According to r²SCAN on HSE06 geometries, Tc on Hf's site in monoclinic HfO2 (P21/c) (charge +1, spin 1, about C1 symmetry, nucleus: O with 1 Tc at 1.97 Å and 2 Hf at 2.11 to 2.15 Å, 1.97 Å from the atom with the most spin) (remark: in a test radical the isotropic part was over 25% off the all-electron value) has a ¹⁷O A_iso of -6.65 MHz and an axial component of the ¹⁷O hyperfine tensor, (A∥ − A_iso)/2 of -6.45 MHz.